{"formula": "α-cristobalite SiO2(101) with 4.9 single silanols per nm²", "case": "band of the bend of OH bonded to Si (one mode per cell) at the reacting site before the step O-HfCl(OH)2* + H2O → O-Hf(OH)3* + HCl (earlier: HfCl4 binds at O-H and loses Cl as HCl, then H2O replaces the grafted group's Cl with OH, releasing HCl (twice)), 1.6 nm² cell", "xc": "PBEsol", "remark": "such values missed their lab check in r2SCAN+rVV10", "harmonic frequency ω [1/cm]": 1060}